First-principles data

## MgBeTe<sub>2</sub> [I-42d]
hybrid DFT (HSE06) results
computed lowest direct bandgap: 2.86 eV